DFT-HSE06 run on HfTiMoCo (space group F-43m) finished: average DOS within approximately ±0.4 eV of the Fermi level = 0.473 states/eV per atom